Relaxed structures from a DFT study of these cases:
- tetrakis(dimethylamido)hafnium adsorbed on a full inhibitor layer of butyltrihydroxysilane (bound by Si(nBu)(OH)3 + OH* → SiC4H11O3* + H2O; 4.2 per nm²) on amorphous HfO2 with 6.7 OH per nm²
- the reaction [C4H10O3Si]H* + Hf(NMe2)4 → [C4H10O3Si]Hf(NMe2)3* + HNMe2 (Hf(NMe2)4 = tetrakis(dimethylamido)hafnium) at a full inhibitor layer of butyltrihydroxysilane (bound by Si(nBu)(OH)3 + OH* → SiC4H11O3* + H2O; 4.2 per nm²) on amorphous HfO2 with 6.7 OH per nm²
- the reaction Hf(NMe2)4 → HfC8H24N4(H)* (in which the surface's O-H bond parts, with what it took from the surface in brackets; Hf(NMe2)4 = tetrakis(dimethylamido)hafnium) at a full inhibitor layer of butyltrihydroxysilane (bound by Si(nBu)(OH)3 + OH* → SiC4H11O3* + H2O; 4.2 per nm²) on amorphous HfO2 with 6.7 OH per nm²
- the reaction O-H* + Hf(NMe2)4 → O-Hf(NMe2)3* + HNMe2 (Hf(NMe2)4 = tetrakis(dimethylamido)hafnium) at a full inhibitor layer of butyltrihydroxysilane (bound by Si(nBu)(OH)3 + OH* → SiC4H11O3* + H2O; 4.2 per nm²) on amorphous HfO2 with 6.7 OH per nm²
- tetrakis(dimethylamido)hafnium adsorbed on a full inhibitor layer of butyltrihydroxysilane (bound by Si(nBu)(OH)3 + OH* → SiC4H11O3* + H2O; 4.2 per nm²), less one molecule per cell, on amorphous HfO2 with 6.7 OH per nm²
- the reaction Hf(NMe2)4 → HfC8H24N4(H)* (in which the surface's O-H bond parts, with what it took from the surface in brackets; Hf(NMe2)4 = tetrakis(dimethylamido)hafnium) at a full inhibitor layer of butyltrihydroxysilane (bound by Si(nBu)(OH)3 + OH* → SiC4H11O3* + H2O; 4.2 per nm²), less one molecule per cell, on amorphous HfO2 with 6.7 OH per nm²
- the reaction [C4H10O3Si]H* + Hf(NMe2)4 → [C4H10O3Si]Hf(NMe2)3* + HNMe2 (Hf(NMe2)4 = tetrakis(dimethylamido)hafnium) at a full inhibitor layer of butyltrihydroxysilane (bound by Si(nBu)(OH)3 + OH* → SiC4H11O3* + H2O; 4.2 per nm²), less one molecule per cell, on amorphous HfO2 with 6.7 OH per nm²
- the reaction O-H* + Hf(NMe2)4 → O-Hf(NMe2)3* + HNMe2 (Hf(NMe2)4 = tetrakis(dimethylamido)hafnium) at a full inhibitor layer of butyltrihydroxysilane (bound by Si(nBu)(OH)3 + OH* → SiC4H11O3* + H2O; 4.2 per nm²), less one molecule per cell, on amorphous HfO2 with 6.7 OH per nm²

They can include metastable forms and reference structures, such as a clean host or a free molecule. Learned potentials proposed many of the starting structures, and made any amorphous part.

A slab (C24H78Hf29N4O71Si4), relaxed in r2SCAN+rVV10 with the first 49 atoms held:
210
Lattice="11.0452 0 0 -0.3012 10.8186 0 0 0 35" pbc="T T F"
H 3.936 6.808 6
O 4.147 7.473 6.655
H 0.503 1.544 7.021
H 2.618 3.776 7.005
O 1.034 0.885 7.479
O 1.971 3.436 7.627
H 6.892 8.544 7.691
O 1.544 9.102 7.869
O 9.528 8.735 8.066
Hf 3.057 7.979 8.209
H 4.377 10.627 8.22
O 2.018 6.307 8.3
O 4.565 9.685 8.311
O 6.901 8.257 8.61
Hf -0.088 9.996 8.559
O 10.165 4.413 8.75
Hf 2.333 1.742 8.914
O 4.261 1.958 8.916
Hf 1.026 4.792 8.981
H 6.879 6.044 8.958
O 9.872 0.572 9.287
O 6.962 5.309 9.578
O 7.571 2.533 9.751
Hf 8.725 8.243 9.782
O 1.72 0.124 9.932
Hf 5.617 9.168 10.042
O 1.548 3.061 10.13
Hf 8.717 4.309 10.109
O 3.958 7.954 10.117
Hf 5.618 2.347 10.356
O 9.403 6.454 10.389
O 10.53 9.066 10.431
O 5.564 0.263 10.567
Hf 8.797 1.012 10.78
O 7.66 9.826 10.836
O 0.983 5.385 10.872
O 5.046 4.194 10.951
O 6.887 7.56 10.973
O 9.74 2.813 11.216
Hf 6.206 5.764 11.69
O 1.466 8.172 11.661
Hf 0.733 10.249 11.7
Hf -0.152 6.857 11.828
Hf 0.517 3.438 11.92
O 7.726 4.499 11.956
O 4.279 2.079 12.061
O 6.846 1.814 12.203
Hf 3.387 7.977 12.179
O 5.192 9.052 12.168
O 10.046 0.158 12.212
O 1.055 1.485 12.329
O 4.157 6.144 12.359
O 2.885 10.235 12.514
Hf 5.239 0.319 12.639
O 10.277 5.04 12.629
O 9.356 8.097 12.749
Hf 3.981 3.961 12.752
Hf 7.335 8.746 12.796
O 2.018 4.172 13.191
O 6.677 6.932 13.481
Hf 7.435 3.189 13.575
O 5.749 4.326 13.575
O 6.677 10.502 13.63
O 0.509 9.823 13.749
Hf 10.816 1.062 13.932
O 0.342 6.879 13.927
O 8.86 1.736 14.125
O -0.021 3.126 14.148
O 2.888 8.159 14.209
O 3.771 2.875 14.528
Hf 2.359 10.228 14.558
O 4.505 0.297 14.652
O 8.154 4.736 14.745
Hf 10.192 5.086 14.651
Hf 10.057 8.497 14.688
O 7.949 8.745 14.871
O 1.692 1.204 14.964
Hf 1.865 3.39 15.167
H 5.471 5.005 15.23
Hf 8.069 0.28 15.325
O 6.627 2.042 15.292
Hf 1.969 6.722 15.329
O 9.712 10.477 15.262
Hf 7.348 6.635 15.367
O 3.186 5.128 15.491
O 9.364 6.758 15.573
Hf 4.778 1.874 15.842
O 0.776 5.055 15.813
O 5.756 5.405 16.087
O 0.565 8.124 16.203
H 8.614 3.888 16.353
H 0.796 1.423 16.588
O 9.543 3.873 16.64
H 1.038 8.887 16.602
O 2.318 9.965 16.601
O 0.456 2.306 16.823
O 8.879 1.33 16.936
O 3.244 7.153 16.899
O 6.516 10.15 16.934
O 3.253 3.116 16.98
O 6.923 7.517 17.138
H 3.456 8.008 17.29
H 5.698 10.606 17.251
Si 9.923 2.436 17.397
O 4.511 0.732 17.492
Hf 4.05 5.155 17.462
H 3.047 2.722 17.837
H 7.287 4.52 17.907
Si 7.094 8.889 17.936
H 9.243 10.077 17.871
Si 2.959 10.622 17.931
H 8.59 5.736 18.109
H 9.455 8.375 18.189
H 1.392 7.569 18.396
C 8.851 9.248 18.467
H 6.943 2.006 18.559
C 7.934 5.025 18.621
O 5.163 4.088 18.669
H 0.994 0.085 18.76
O 2.483 5.177 18.843
O 3.668 9.407 18.789
H 1.833 1.591 18.991
C 1.961 0.506 19.075
H 6.097 0.556 19.094
H 8.564 4.301 19.125
H 6.425 6.244 19.094
H 2.961 8.811 19.14
C 10.053 2.528 19.235
O 4.36 6.683 19.236
H 5.24 9.275 19.189
H 10.622 4.638 19.3
H 4.907 7.487 19.323
O 1.763 7.696 19.281
O 6.122 8.845 19.259
C 6.835 1.303 19.388
H 7.795 0.79 19.515
H 10.53 1.594 19.55
N 7.096 5.695 19.619
H 9.045 2.463 19.655
H 8.511 7.218 19.721
H 0.829 3.563 19.805
Si 2.766 6.451 19.769
C 10.795 3.713 19.865
C 9.014 9.552 19.981
H 3.252 3.098 20.149
H 9.165 10.625 20.12
H 10.244 7.793 20.273
C 7.919 6.612 20.398
H 0.064 9.271 20.412
C 2.223 0.133 20.544
H 8.086 9.331 20.513
N 6.39 1.962 20.587
Hf 5.917 3.93 20.62
H 1.928 9.864 20.65
C 10.159 8.807 20.666
H 3.229 0.456 20.829
H 8.582 6.043 21.044
H 7.294 7.262 21.003
C 3.146 3.212 21.231
H 5.385 0.238 21.272
H 0.217 0.303 21.299
C 10.322 3.908 21.301
H 9.231 3.995 21.281
H 1.129 1.775 21.403
H 2.187 3.717 21.413
H 10.858 6.004 21.372
C 1.208 0.697 21.53
H 3.631 8.734 21.529
C 6.096 1.002 21.626
C 2.768 6.728 21.602
H 3.084 2.223 21.688
H 4.815 7.453 21.662
N 4.258 3.933 21.799
H 10.524 3.001 21.882
H 1.779 7.088 21.896
H 6.996 0.457 21.955
C 10.894 5.121 22.015
C 3.825 7.767 22.01
H 2.965 5.804 22.138
C 9.968 8.751 22.176
H 0.887 4.973 22.308
N 7.059 4.397 22.351
H 9.081 8.164 22.429
H 5.664 1.49 22.503
H 7.932 2.496 22.619
H 6.31 6.351 22.646
H 9.826 9.749 22.599
H -0.225 8.292 22.681
H 10.33 5.351 22.922
C 1.573 0.363 22.969
C 6.984 5.627 23.109
H 1.359 10.101 23.108
H 2.535 0.806 23.244
C 7.717 3.404 23.181
C 4.127 3.924 23.238
H 7.965 6.115 23.238
C 3.886 7.972 23.52
H 5.895 8.79 23.547
H 4.622 10.009 23.506
H 4.155 2.897 23.64
H 8.674 3.776 23.581
H 3.159 4.345 23.557
H 0.823 0.731 23.672
H 4.917 4.495 23.715
H 2.89 8.245 23.887
C 4.897 9.036 23.921
H 4.135 7.016 23.994
H 7.102 3.13 24.056
H 6.605 5.452 24.13
H 4.963 9.141 25.005

A slab (C22H71Hf29N3O71Si4), relaxed in r2SCAN+rVV10 with the first 49 atoms held:
200
Lattice="11.0452 0 0 -0.3012 10.8186 0 0 0 35" pbc="T T F"
H 3.936 6.808 6
O 4.147 7.473 6.655
H 0.503 1.544 7.021
H 2.618 3.776 7.005
O 1.034 0.885 7.479
O 1.971 3.436 7.627
H 6.892 8.544 7.691
O 1.544 9.102 7.869
O 9.528 8.735 8.066
Hf 3.057 7.979 8.209
H 4.377 10.627 8.22
O 2.018 6.307 8.3
O 4.565 9.685 8.311
O 6.901 8.257 8.61
Hf -0.088 9.996 8.559
O 10.165 4.413 8.75
Hf 2.333 1.742 8.914
O 4.261 1.958 8.916
Hf 1.026 4.792 8.981
H 6.879 6.044 8.958
O 9.872 0.572 9.287
O 6.962 5.309 9.578
O 7.571 2.533 9.751
Hf 8.725 8.243 9.782
O 1.72 0.124 9.932
Hf 5.617 9.168 10.042
O 1.548 3.061 10.13
Hf 8.717 4.309 10.109
O 3.958 7.954 10.117
Hf 5.618 2.347 10.356
O 9.403 6.454 10.389
O 10.53 9.066 10.431
O 5.564 0.263 10.567
Hf 8.797 1.012 10.78
O 7.66 9.826 10.836
O 0.983 5.385 10.872
O 5.046 4.194 10.951
O 6.887 7.56 10.973
O 9.74 2.813 11.216
Hf 6.206 5.764 11.69
O 1.466 8.172 11.661
Hf 0.733 10.249 11.7
Hf -0.152 6.857 11.828
Hf 0.517 3.438 11.92
O 7.726 4.499 11.956
O 4.279 2.079 12.061
O 6.846 1.814 12.203
Hf 3.387 7.977 12.179
O 5.192 9.052 12.168
O 10.029 0.149 12.223
O 1.043 1.475 12.32
O 4.155 6.139 12.361
O 2.897 10.232 12.521
O 10.286 5.044 12.634
Hf 5.228 0.326 12.679
O 9.366 8.098 12.74
Hf 4.008 3.946 12.774
Hf 7.342 8.768 12.768
O 2.046 4.103 13.168
O 6.684 6.953 13.436
Hf 7.453 3.165 13.571
O 5.778 4.342 13.571
O 6.678 10.506 13.628
O 0.515 9.837 13.756
Hf 10.814 1.051 13.935
O 0.353 6.877 13.922
O 8.873 1.737 14.144
O -0.032 3.125 14.125
O 2.896 8.157 14.229
O 3.857 2.909 14.648
Hf 2.407 10.272 14.569
O 4.506 0.354 14.696
O 8.167 4.736 14.718
Hf 10.197 5.087 14.652
Hf 10.065 8.534 14.675
O 7.966 8.766 14.847
O 1.693 1.215 14.943
H 5.597 4.994 15.011
Hf 1.852 3.346 15.12
O 6.63 2.011 15.246
Hf 8.047 0.288 15.33
Hf 7.379 6.663 15.289
Hf 1.917 6.76 15.323
O 9.71 10.502 15.302
O 3.183 5.178 15.351
O 9.386 6.771 15.548
O 0.788 5.027 15.814
O 5.753 5.477 15.883
Hf 4.854 1.98 16.053
O 0.526 8.135 16.192
H 8.553 3.926 16.316
H 1.017 8.872 16.615
O 2.34 9.885 16.585
H 0.671 1.357 16.661
O 9.461 3.903 16.67
O 0.32 2.252 16.778
O 6.507 10.138 16.94
O 8.75 1.34 17.001
O 2.982 3.131 16.957
O 3.114 6.986 17.033
O 6.817 7.508 17.001
Hf 4.129 5.052 17.133
H 5.655 10.547 17.244
Si 9.818 2.448 17.4
H 3.415 7.813 17.435
O 4.518 0.622 17.559
O 5.44 3.441 17.678
H 2.587 3.035 17.833
H 9.417 8.239 17.808
Si 7.084 8.825 17.849
Si 2.981 10.46 17.943
H 9.268 9.976 17.977
H 7.729 5.081 18.177
C 8.865 9.025 18.339
H 0.677 10.726 18.686
O 3.705 9.21 18.753
O 4.962 6.248 18.912
H 1.87 7.004 18.905
H 1.855 1.37 19.018
O 3.084 4.793 18.971
H 7.852 6.613 19.019
H 5.559 7.029 18.979
C 1.938 0.281 19.072
H 0.023 4.542 19.148
C 8.058 5.546 19.117
H 5.239 8.997 19.124
H 6.039 0.584 19.203
C 9.998 2.644 19.219
H 9.144 5.407 19.174
O 6.173 8.682 19.206
H 3.13 8.579 19.26
H 7.73 0.181 19.535
H 3.983 2.307 19.542
H 10.171 1.645 19.639
H 9.018 2.938 19.61
H 1.023 3.196 19.578
Hf 6.1 3.531 19.648
C 0.02 3.61 19.729
O 2.394 7.194 19.695
H 10.421 7.174 19.733
H 0.197 8.711 19.667
Si 3.578 6.015 19.895
C 9.119 8.879 19.856
C 6.812 0.595 19.973
C 10.431 8.179 20.172
N 7.367 4.971 20.252
H 8.303 8.343 20.347
H 9.123 9.872 20.32
N 7.024 1.932 20.459
C 1.798 10.667 20.538
C 3.891 2.448 20.633
H 1.673 9.585 20.62
H 2.817 2.554 20.815
H 6.191 10.733 20.774
H 3.12 0.035 20.876
H 4.243 1.524 21.109
N 4.652 3.588 21.105
C 10.865 3.93 21.206
H 0.11 0.168 21.287
H 1.097 1.601 21.259
H 9.909 4.449 21.316
H 1.059 5.696 21.254
H 4.94 8.36 21.282
H 7.099 6.715 21.412
C 1.123 0.534 21.485
H 8.815 1.453 21.476
C 7.578 5.725 21.46
H 8.646 5.902 21.641
C 4.059 6.414 21.648
C 7.838 1.926 21.655
H 1.893 4.224 21.747
C 10.7 8.091 21.668
H 3.248 8.436 21.744
H 10.75 2.996 21.766
C 0.941 4.76 21.802
H 5.016 5.942 21.85
H 0.683 7.79 21.878
C 4.188 7.915 21.944
H 8.025 2.94 22.011
H 10.039 7.365 22.146
H 10.524 9.052 22.154
H 7.184 5.196 22.33
H 3.344 5.961 22.34
H 7.351 1.358 22.461
C 4.799 3.483 22.543
H 5.221 2.509 22.832
H 0.757 5.01 22.85
H 5.45 4.261 22.941
C 1.486 0.342 22.95
H 3.828 3.581 23.051
H 5.803 9.949 23.053
H 2.431 0.844 23.178
H 1.305 10.104 23.198
H 4.097 10.289 23.343
C 4.603 8.179 23.389
H 0.723 0.757 23.612
H 5.474 7.56 23.634
C 4.931 9.646 23.636
H 3.799 7.853 24.057
H 5.149 9.843 24.687

A slab (C16H54Hf28O71Si4), relaxed in r2SCAN+rVV10 with the first 49 atoms held:
173
Lattice="11.0452 0 0 -0.3012 10.8186 0 0 0 32.5" pbc="T T F"
H 3.936 6.808 6
O 4.147 7.473 6.655
H 0.503 1.544 7.021
H 2.618 3.776 7.005
O 1.034 0.885 7.479
O 1.971 3.436 7.627
H 6.892 8.544 7.691
O 1.544 9.102 7.869
O 9.528 8.735 8.066
Hf 3.057 7.979 8.209
H 4.377 10.627 8.22
O 2.018 6.307 8.3
O 4.565 9.685 8.312
O 6.901 8.257 8.61
Hf -0.088 9.996 8.559
O 10.165 4.413 8.75
Hf 2.333 1.742 8.914
O 4.261 1.958 8.916
Hf 1.026 4.792 8.981
H 6.879 6.044 8.958
O 9.872 0.572 9.287
O 6.962 5.309 9.578
O 7.571 2.533 9.751
Hf 8.725 8.243 9.782
O 1.72 0.124 9.932
Hf 5.617 9.168 10.042
O 1.548 3.061 10.13
Hf 8.717 4.309 10.109
O 3.958 7.954 10.117
Hf 5.618 2.347 10.356
O 9.403 6.454 10.389
O 10.53 9.066 10.431
O 5.564 0.263 10.567
Hf 8.797 1.012 10.78
O 7.66 9.826 10.836
O 0.983 5.385 10.872
O 5.046 4.194 10.951
O 6.887 7.56 10.973
O 9.74 2.813 11.216
Hf 6.206 5.764 11.69
O 1.466 8.172 11.661
Hf 0.733 10.249 11.7
Hf -0.152 6.857 11.828
Hf 0.517 3.438 11.92
O 7.726 4.499 11.956
O 4.279 2.079 12.061
O 6.846 1.814 12.203
Hf 3.387 7.977 12.179
O 5.192 9.052 12.168
O 10.031 0.162 12.22
O 1.044 1.49 12.351
O 4.17 6.149 12.37
O 2.861 10.208 12.532
O 10.257 5.044 12.586
Hf 5.213 0.316 12.676
O 9.376 8.104 12.745
Hf 4.008 3.953 12.776
Hf 7.334 8.741 12.773
O 2.03 4.138 13.154
O 6.757 6.906 13.461
Hf 7.434 3.156 13.581
O 5.772 4.35 13.593
O 6.668 10.47 13.62
O 0.49 9.848 13.754
O 0.374 6.852 13.91
Hf 10.784 1.062 13.961
O -0.049 3.146 14.14
O 8.861 1.754 14.169
O 2.89 8.15 14.274
O 4.449 0.279 14.642
O 3.784 2.869 14.581
Hf 10.215 5.109 14.565
Hf 2.336 10.247 14.625
Hf 10.056 8.557 14.668
O 8.24 4.671 14.861
O 7.945 8.717 14.873
O 1.596 1.249 15.037
H 5.493 5.259 14.997
O 6.553 1.936 15.123
Hf 1.849 3.336 15.077
Hf 8.007 0.271 15.343
O 3.177 5.208 15.316
Hf 1.891 6.753 15.342
O 9.658 10.494 15.279
Hf 7.434 6.707 15.374
O 9.446 6.769 15.526
O 0.73 5.001 15.835
O 5.662 5.74 15.855
Hf 4.798 1.878 15.963
O 0.554 8.232 16.129
H 8.105 4.126 16.433
H 1.011 8.933 16.641
O 2.357 9.963 16.65
O 6.59 9.972 16.921
O 8.513 1.292 17.022
O 2.938 3.106 16.96
Hf 4.117 5.004 17.127
O 10.546 2.945 17.228
O 5.454 3.413 17.233
H 6.422 3.609 17.335
O 2.783 6.822 17.274
O 7.141 7.433 17.269
H 5.814 10.484 17.291
H 10.856 3.847 17.38
O 8.054 3.915 17.397
O 4.725 0.522 17.483
H 9.674 9.377 17.529
Si 9.007 2.603 17.779
H 2.609 2.879 17.838
H 10.412 6.98 17.898
H 3.674 8.188 17.953
Si 7.304 8.871 18.001
Si 3.216 10.359 17.962
H 2.231 6.764 18.064
H 6.159 6.631 18.196
C 9.054 9.285 18.425
O 5.366 6.101 18.508
O 3.87 8.943 18.549
H 9.015 6.392 18.761
H 9.016 10.296 18.844
C 9.969 6.912 18.896
H 2.183 1.267 19.121
O 3.417 4.818 19.055
H 5.503 8.899 19.29
C 2.542 0.259 19.364
H 0.03 5.099 19.404
C 9.726 8.326 19.426
O 6.47 8.944 19.392
H 1.331 10.474 19.476
C 8.912 2.459 19.625
H 10.468 0.938 19.74
H 10.695 8.757 19.713
H 7.999 1.883 19.836
C 10.872 6.095 19.811
H 5.272 0.793 19.918
Si 4.494 5.689 19.9
H 0.795 6.583 19.971
H 8.74 3.454 20.053
H 3.718 7.794 20.074
C 10.106 1.794 20.321
H 9.136 8.28 20.349
H 4.292 2.172 20.358
H 10.947 2.498 20.355
H 5.972 3.91 20.579
O 3.909 7.02 20.625
C 3.317 0.286 20.694
C 4.57 1.158 20.674
H 10.425 5.955 20.798
H 7.304 6.013 20.989
H 3.295 10.082 20.975
C 5.533 4.767 21.105
H 2.655 0.641 21.488
H 8.945 0.606 21.674
C 9.773 1.323 21.732
C 6.633 5.61 21.76
H 4.881 4.34 21.877
H -0.008 10.648 21.885
C 5.263 1.195 22.028
H 6.156 1.823 22.007
H 5.57 0.191 22.331
H 9.4 2.172 22.315
H 7.921 3.967 22.259
H 6.187 6.48 22.252
C 10.957 0.688 22.445
H 0.731 1.404 22.552
H 9.194 6.109 22.747
H 4.598 1.587 22.803
C 7.452 4.815 22.771
H 10.688 0.341 23.444
H 6.773 4.38 23.513
C 8.512 5.654 23.47
H 8.053 6.465 24.04
H 9.109 5.056 24.16

A slab (C24H78Hf29N4O71Si4), relaxed in r2SCAN+rVV10 with the first 49 atoms held:
210
Lattice="11.0452 0 0 -0.3012 10.8186 0 0 0 35" pbc="T T F"
H 3.936 6.808 6
O 4.147 7.473 6.655
H 0.503 1.544 7.021
H 2.618 3.776 7.005
O 1.034 0.885 7.479
O 1.971 3.436 7.627
H 6.892 8.544 7.691
O 1.544 9.102 7.869
O 9.528 8.735 8.066
Hf 3.057 7.979 8.209
H 4.377 10.627 8.22
O 2.018 6.307 8.3
O 4.565 9.685 8.311
O 6.901 8.257 8.61
Hf -0.088 9.996 8.559
O 10.165 4.413 8.75
Hf 2.333 1.742 8.914
O 4.261 1.958 8.916
Hf 1.026 4.792 8.981
H 6.879 6.044 8.958
O 9.872 0.572 9.287
O 6.962 5.309 9.578
O 7.571 2.533 9.751
Hf 8.725 8.243 9.782
O 1.72 0.124 9.932
Hf 5.617 9.168 10.042
O 1.548 3.061 10.13
Hf 8.717 4.309 10.109
O 3.958 7.954 10.117
Hf 5.618 2.347 10.356
O 9.403 6.454 10.389
O 10.53 9.066 10.431
O 5.564 0.263 10.567
Hf 8.797 1.012 10.78
O 7.66 9.826 10.836
O 0.983 5.385 10.872
O 5.046 4.194 10.951
O 6.887 7.56 10.973
O 9.74 2.813 11.216
Hf 6.206 5.764 11.69
O 1.466 8.172 11.661
Hf 0.733 10.249 11.7
Hf -0.152 6.857 11.828
Hf 0.517 3.438 11.92
O 7.726 4.499 11.956
O 4.279 2.079 12.061
O 6.846 1.814 12.203
Hf 3.387 7.977 12.179
O 5.192 9.052 12.168
O 10.024 0.163 12.228
O 1.039 1.484 12.348
O 4.176 6.151 12.366
O 2.861 10.214 12.52
O 10.262 5.044 12.582
Hf 5.223 0.319 12.676
O 9.375 8.099 12.746
Hf 4.013 3.954 12.778
Hf 7.347 8.743 12.768
O 2.037 4.11 13.129
O 6.76 6.903 13.447
Hf 7.45 3.16 13.573
O 5.783 4.348 13.592
O 6.688 10.476 13.612
O 0.488 9.848 13.761
O 0.365 6.861 13.928
Hf 10.793 1.061 13.968
O -0.045 3.156 14.142
O 8.87 1.764 14.178
O 2.875 8.167 14.282
O 4.464 0.271 14.64
O 3.801 2.846 14.575
Hf 10.246 5.142 14.563
Hf 2.346 10.255 14.599
Hf 10.066 8.543 14.687
O 8.258 4.681 14.833
O 7.952 8.703 14.871
O 1.607 1.259 15.018
H 5.541 5.18 14.957
O 6.557 1.944 15.126
Hf 1.858 3.342 15.059
O 3.159 5.172 15.232
Hf 8.013 0.283 15.33
Hf 7.434 6.684 15.34
O 9.659 10.494 15.294
Hf 1.949 6.776 15.443
O 9.437 6.762 15.563
O 5.678 5.686 15.815
O 0.733 4.992 15.872
Hf 4.803 1.884 15.97
O 0.498 8.203 16.198
H 8.15 4.13 16.4
H 0.974 8.952 16.621
O 2.262 9.989 16.635
O 6.514 9.983 16.803
O 2.937 3.15 16.945
O 8.502 1.281 17.065
Hf 4.087 5.085 17.06
H 5.688 10.471 17.147
O 10.611 2.882 17.227
O 5.447 3.409 17.24
H 10.893 3.808 17.163
O 2.954 6.827 17.196
O 7.061 7.427 17.233
H 6.404 3.612 17.315
O 4.708 0.43 17.442
O 8.14 3.937 17.37
Si 9.054 2.607 17.758
H 2.611 2.952 17.83
H 3.399 8.019 17.897
Si 7.152 8.895 17.915
H 9.333 10.057 17.93
Si 3.165 10.309 17.93
H 6.224 6.63 18.083
H 9.485 8.335 18.263
H 10.801 6.231 18.395
O 5.466 6.052 18.485
O 3.679 8.833 18.506
C 8.885 9.226 18.482
H 0.733 8.463 18.81
H 5.228 8.93 18.984
H 2.445 1.404 19.093
O 3.514 4.724 19.087
H 2.011 6.509 19.093
O 6.182 9 19.217
H 0.414 4.824 19.256
C 2.63 0.355 19.354
C 0.122 5.87 19.363
H 1.336 10.749 19.534
C 9.003 2.556 19.622
H 5.45 0.6 19.783
H 10.442 0.954 19.8
Si 4.669 5.549 19.833
N 1.288 6.661 19.805
C 0.958 8.096 19.816
H 8.077 2.032 19.899
H 3.904 7.683 19.907
H 8.883 3.582 19.996
C 8.878 9.533 19.984
H 4.598 2.075 20.144
H 10.367 5.949 20.099
H 0.04 2.514 20.203
H 1.802 8.672 20.205
H 8.194 10.368 20.166
C 10.194 1.886 20.313
H 9.864 9.89 20.288
H 7.803 7.69 20.384
C 4.803 1.068 20.529
H 6.544 4.219 20.538
O 3.983 6.933 20.544
H 0.097 8.251 20.461
C 3.483 0.302 20.633
H 1.623 4.035 20.779
C 8.48 8.373 20.902
H 3.399 10.077 20.893
C 5.703 4.668 21.082
H 9.364 7.782 21.164
H 2.794 2.862 21.328
H 5.102 3.826 21.438
H 2.909 0.696 21.48
C 2.068 3.606 21.682
C 9.933 1.603 21.793
H 6.448 1.748 21.778
C 5.542 1.141 21.856
H 8.95 1.127 21.885
H 6.85 6.289 21.942
Hf 2.213 6.49 21.946
H 6.845 9.343 21.882
H 10.72 10.552 21.996
H 4.655 8.657 22.086
H 5.839 0.148 22.195
H 1.281 3.09 22.244
C 7.798 8.894 22.159
H 9.848 2.556 22.33
H 10.759 4.768 22.327
C 6.201 5.476 22.281
H 0.931 1.145 22.413
C 10.974 0.717 22.469
N 2.703 4.631 22.483
H 9.457 5.948 22.508
H 4.916 1.576 22.641
H 8.401 9.665 22.645
H 5.35 5.962 22.773
N 0.366 6.717 22.794
H 7.865 4.231 22.853
C 10.443 5.647 22.897
H 7.605 8.11 22.894
C 4.305 8.614 23.116
H 10.012 8.265 23.163
C 6.946 4.624 23.304
N 3.237 7.651 23.265
H 0.659 8.695 23.44
H 3.985 9.622 23.419
H 10.739 0.56 23.524
H 4.069 3.356 23.452
C -0.072 7.888 23.527
H 6.338 3.747 23.551
C 3.298 4.1 23.687
H 5.166 8.344 23.745
H 10.288 5.329 23.94
H 2.546 3.602 24.316
H 3.764 4.895 24.269
H 7.881 6.274 24.367
C 7.267 5.395 24.577
H -0.201 7.665 24.598
C 2.893 7.512 24.672
H 2.099 6.775 24.816
H 6.349 5.745 25.057
H 2.552 8.464 25.104
H 7.807 4.779 25.299
H 3.768 7.187 25.253
